Calculated properties

Compound & Case & Method & Remark & Result \\
\hline
cleavage of the Ti–O bond by HCl in water for the TiF$_3$-OTi(OH)$_3$ cluster model of TiO$_2$ & 3 further explicit waters, etchant at 1 mol/L, its parts already together, a path on which the metal first binds the new group & r²SCAN-D4/SMD//B3LYP-D4 & this method missed its lab check; the change with temperature is unreliable; the metal has fewer neighbors than in many solids, so may react far more easily than its film; the metal may hold too few waters; ωB97M-V's barriers on metals are below measured ones; forms with a further bridge, which can be much lower, were left out & log10 k (Eyring, per bond, k in s⁻¹, 80 °C, 1 M preassociated etchant) 4.2 \\
Si–H bond oxidation in SiH(OH)$_2$-H by aqueous H$_2$O$_2$ & 3 further explicit waters, etchant at 1 mol/L, one-step oxidation & LC-ωPBE-D3(BJ)/SMD//B3LYP-D4 & this method missed its lab check; the change with temperature is unreliable & log10 k (Eyring, per bond, k in s⁻¹, 80 °C, 1 M etchant) -7.9 \\
Ge–Ge bond oxidation in GeH$_2$(GeH$_3$)-GeH$_3$ (a germanium cluster model) by HOCl in aqueous solution & 3 further explicit waters, etchant at 1 mol/L, one-step oxidation & ωB97M-V/SMD//B3LYP-D4 & this method missed its lab check; B3LYP-D4 and ωB97M-V disagree, so the saddle may be misplaced; only the oxidant's O transfer was searched, and its Cl transfer may be much faster; ωB97M-V's barriers for Ge and SiGe are far above those from measured etch rates & log10 k (Eyring, per bond, k in s⁻¹, 25 °C, 1 M etchant) -12.3; log_10 of the per-bond second-order Eyring rate constant (M⁻¹ s⁻¹) at 25 °C in the dilute limit -12.3 \\
the aqueous oxidation of the Si-Si bond of Si(SiH3)2F-SiH3 (a cluster model of silicon) by H2O2 with HCl & 3 further explicit waters, etchant at 1 mol/L, its parts already together, one-step oxidation & PBE0-D3(BJ)/SMD//B3LYP-D4 & this method missed its lab check; the change with temperature is unreliable & log10 k (Eyring, per bond, k in s⁻¹, 80 °C, 1 M preassociated etchant) -3.3 \\
the aqueous cleavage of the In-O bond of In(OH)2(H2O)-OSn(OH)3 (a cluster model of an oxide of In, Ga, Zn or Sn, such as IGZO or ITO) by F⁻ & 3 further explicit waters, etchant at 1 mol/L, a path on which the metal first binds the new group & PBE0-D3(BJ)/SMD//B3LYP-D4 & this method missed its lab check; the change with temperature is unreliable; the metal has fewer neighbors than in many solids, so may react far more easily than its film; the metal may hold too few waters; ωB97M-V's barriers on metals are below measured ones; forms with a further bridge, which can be much lower, were left out & log10 k (Eyring, per bond, k in s⁻¹, 80 °C, 1 M etchant) 7.4 \\
solution-phase Si-Si bond oxidation of Si(SiH$_3$)(OH)$_2$-SiH$_3$ (Si cluster model, oxidizer: H$_2$O$_2$, solvent: water) & 6 further explicit waters, etchant at 1 mol/L, multistep oxidation & r²SCAN-D4/SMD//B3LYP-D4 & this method missed its lab check; the change with temperature is unreliable & log10 k (Eyring, per bond, k in s⁻¹, 80 °C, 1 M etchant) 3.2 \\
the aqueous cleavage of the Si-N bond of Si(NH2)(OH)2-NH2 (a cluster model of silicon nitride) by HF with H3PO4 & 3 further explicit waters, etchant at 1 mol/L, its parts already together, associative path & LC-ωPBE-D3(BJ)/SMD//B3LYP-D4 & this method missed its lab check; the change with temperature is unreliable; ωB97M-V's Si-N barriers are far below those from measured etch rates & log10 k (Eyring, per bond, k in s⁻¹, 80 °C, 1 M preassociated etchant) 2.4; log10 k (Eyring, per bond, k in s⁻¹, 160 °C, 1 M preassociated etchant) 4.5 \\
aqueous cleavage of the Ti-N bond of Ti(OOH)(OH)2-NHTi(OH)3 (a cluster model of titanium nitride in peroxide) by F⁻ & 3 further explicit waters, etchant at 1 mol/L, a path on which the metal first binds the new group & LC-ωPBE-D3(BJ)/SMD//B3LYP-D4 & this method missed its lab check; the change with temperature is unreliable; the metal has fewer neighbors than in many solids, so may react far more easily than its film; the metal may hold too few waters; ωB97M-V's barriers on metals are below measured ones; forms with a further bridge, which can be much lower, were left out & log10 k (Eyring, per bond, k in s⁻¹, 80 °C, 1 M etchant) 6.1 \\
aqueous oxidation of the Si-C bond in Si(OSiH$_3$)(OH)$_2$-CH$_3$, a cluster model of a low-k organosilicate, by H$_2$O$_2$ with F⁻ & 3 further explicit waters, etchant at 1 mol/L, its parts already together, multistep oxidation & ωB97M-V/C-PCM//B3LYP-D4 & this method missed its lab check; the change with temperature is unreliable & log10 k (Eyring, per bond, k in s⁻¹, 80 °C, 1 M preassociated etchant) -12.3 \\
the aqueous oxidation of the Ge-H bond of GeH(GeH3)(OH)-H (a cluster model of germanium) by H2O2 & 3 further explicit waters, etchant at 1 mol/L, multistep oxidation & r²SCAN-D4/SMD//B3LYP-D4 & this method missed its lab check; the change with temperature is unreliable; ωB97M-V's barriers for Ge and SiGe are far above those from measured etch rates & log10 k (Eyring, per bond, k in s⁻¹, 80 °C, 1 M etchant) -5.6 \\
reaction In(OH)$_2$(H$_2$O)-PH$_2$ + CH3COOH (aq, In-P cleavage, InP cluster model) & 3 further explicit waters, etchant at 1 mol/L, a path on which the metal first binds the new group & ωB97M-V/C-PCM//B3LYP-D4 & this method missed its lab check; the change with temperature is unreliable; the metal has fewer neighbors than in many solids, so may react far more easily than its film; the metal may hold too few waters; ωB97M-V's barriers on metals are below measured ones & log10 k (Eyring, per bond, k in s⁻¹, 80 °C, 1 M etchant) -1.4 \\
cleavage of the Ge–Ge bond in GeH$_2$(GeH$_3$)-GeH$_3$ (Ge cluster model) by F⁻ in aqueous solution & 4 further explicit waters, etchant at 1 mol/L, direct path with no adduct & ωB97M-V/C-PCM//B3LYP-D4 & this method missed its lab check; the change with temperature is unreliable; ωB97M-V's barriers for Ge and SiGe are far above those from measured etch rates & log10 k (Eyring, per bond, k in s⁻¹, 80 °C, 1 M etchant) -10.0 \\
Si-N cleavage reaction in the SiN_x wet etch by aqueous NH$_3$ (model cluster Si(OH)$_3$-NH$_2$) & 3 further explicit waters, etchant at 1 mol/L, associative path & LC-ωPBE-D3(BJ)/SMD//B3LYP-D4 & this method missed its lab check; the change with temperature is unreliable; ωB97M-V's Si-N barriers are far below those from measured etch rates & log10 k (Eyring, per bond, k in s⁻¹, 80 °C, 1 M etchant) 3.3 \\
Ge–Ge bond oxidation in Ge(GeH$_3$)$_2$(OH)-GeH$_3$ (a germanium cluster model) by H$_2$O$_2$ in aqueous solution & 3 further explicit waters, etchant at 1 mol/L, one-step oxidation & r²SCAN-D4/SMD//B3LYP-D4 & this method missed its lab check; the change with temperature is unreliable; another saddle is lower in this method; ωB97M-V's barriers for Ge and SiGe are far above those from measured etch rates & log10 k (Eyring, per bond, k in s⁻¹, 80 °C, 1 M etchant) -5.1 \\
the aqueous oxidation of the Ge-Si bond of Ge(GeH3)(SiH3)(OH)-SiH3 (a cluster model of SiGe) by HO2⁻ & 3 further explicit waters, etchant at 1 mol/L, multistep oxidation & ωB97M-V/C-PCM//B3LYP-D4 & this method missed its lab check; the change with temperature is unreliable; ωB97M-V's barriers for Ge and SiGe are far above those from measured etch rates & log10 k (Eyring, per bond, k in s⁻¹, 80 °C, 1 M etchant) 5.8 \\
aqueous cleavage of the Ga-O bond of Ga(OH)2(H2O)-OSn(OH)3 (a cluster model of an oxide of In, Ga, Zn or Sn, such as IGZO or ITO) by H2O2 (keeping its O-O bond) & 3 further explicit waters, etchant at 1 mol/L, a path on which the metal first binds the new group & LC-ωPBE-D3(BJ)/SMD//B3LYP-D4 & this method missed its lab check; the change with temperature is unreliable; the metal has fewer neighbors than in many solids, so may react far more easily than its film; the metal may hold too few waters; ωB97M-V's barriers on metals are below measured ones; forms with a further bridge, which can be much lower, were left out & log10 k (Eyring, per bond, k in s⁻¹, 80 °C, 1 M etchant) 6.2 \\
acid-promoted hydrolysis of the Ti–N linkage in TiF$_3$-NH$_2$, a molecular model of surface-oxidised titanium nitride, by H$_3$O⁺ in the aqueous phase & 3 further explicit waters, etchant at 1 mol/L, hydrolysis & PBE0-D3(BJ)/SMD//B3LYP-D4 & this method missed its lab check; the change with temperature is unreliable; the metal has fewer neighbors than in many solids, so may react far more easily than its film; the metal may hold too few waters; ωB97M-V's barriers on metals are below measured ones & log10 k (Eyring, per bond, k in s⁻¹, 80 °C, 1 M etchant) 2.5; log10 k (Eyring, per bond, k in s⁻¹, 160 °C, 1 M etchant) 4.5 \\
cleavage of the Si–O bond in Si(CH$_3$)F$_2$-OSiH$_3$, a molecular model of low-k organosilicate glass, by aqueous H$_3$PO$_4$ & 3 further explicit waters, etchant at 1 mol/L, associative path & ωB97M-V/C-PCM//B3LYP-D4 & this method missed its lab check; the change with temperature is unreliable & log10 k (Eyring, per bond, k in s⁻¹, 80 °C, 1 M etchant) 0.5; log10 k (Eyring, per bond, k in s⁻¹, 160 °C, 1 M etchant) 0.7 \\
aqueous-phase reaction of two molecules of HF with the low-k SiCOH model cluster Si(CH$_3$)$_2$(OH)–OSi(OH)$_3$ that breaks the Si–O bond & 3 further explicit waters, etchant at 1 mol/L, its parts already together, associative path & PBE0-D3(BJ)/SMD//B3LYP-D4 & this method missed its lab check; the change with temperature is unreliable & log10 k (Eyring, per bond, k in s⁻¹, 80 °C, 1 M preassociated etchant) 1.2 \\
the aqueous cleavage of the Si-N bond of Si(OH)2F-NHSiH3 (a cluster model of silicon nitride) by HO2⁻ (keeping its O-O bond) & 3 further explicit waters, etchant at 1 mol/L, associative path & r²SCAN-D4/SMD//B3LYP-D4 & this method missed its lab check; the change with temperature is unreliable; ωB97M-V's Si-N barriers are far below those from measured etch rates & log10 k (Eyring, per bond, k in s⁻¹, 80 °C, 1 M etchant) 7.8 \\
cleavage of the Mo–O bond by HF in water for the MoO$_2$(OH)-OMoO$_2$OH cluster model of MoO$_3$ & 3 further explicit waters, etchant at 1 mol/L, a path on which the metal first binds the new group & DLPNO-CCSD(T)/CBS//B3LYP-D4 plus ωB97M-V/SMD solvation & this method missed its lab check; the change with temperature is unreliable; the metal has fewer neighbors than in many solids, so may react far more easily than its film; the metal may hold too few waters; ωB97M-V's barriers on metals are below measured ones; forms with a further bridge, which can be much lower, were left out & log10 k (Eyring, per bond, k in s⁻¹, 80 °C, 1 M etchant) 6.0 \\
Si–Si scission by HF$_2$⁻(aq) at SiH-Si in the Si(100) cluster model (dimer backbond, H-terminated Si9 cage) & 3 further explicit waters, etchant at 1 mol/L, associative path & ωB97M-V/C-PCM//B3LYP-D4 & this method missed its lab check; the change with temperature is unreliable & log10 k (Eyring, per bond, k in s⁻¹, 80 °C, 1 M etchant) -4.5 \\
aqueous hydrolysis of Si(OH)$_3$-OH at the Si–O linkage & 1 further explicit water, in pure water, associative path & ωB97M-V/C-PCM//B3LYP-D4 & this method missed its lab check; the change with temperature is unreliable & log10 of the pseudo-first-order Eyring rate constant per bond in s⁻¹ at 80 °C in pure water -4.5; log10 of the pseudo-first-order Eyring rate constant per bond in s⁻¹ at 160 °C in pure water -2.8 \\
breaking of the silicon-oxygen (Si-O) bond of Si(C$_6$H$_5$)(OH)$_2$-OSiH$_3$, a cluster model of a low-k film or a silane monolayer, by the F⁻ anion in water & 3 further explicit waters, etchant at 1 mol/L, associative path & r²SCAN-D4/SMD//B3LYP-D4 & this method missed its lab check; the change with temperature is unreliable & log10 k (Eyring, per bond, k in s⁻¹, 80 °C, 1 M etchant) 3.5 \\